HfTeCl2 (space group R3m) / DFT (r2SCAN) / electron band mass 0.65 m₀